Compound	Case	Functional	Remark	Segregation energy at the preferred site with respect to the substitutional position in bulk Ru (negative = exothermic) [eV]
S at the (11-24)[1-100] symmetric tilt grain boundary in hcp Ru	one solute atom per 0.65 nm²	DFT (PBEsol)	the same calculation in r2SCAN missed its lab check	-2.51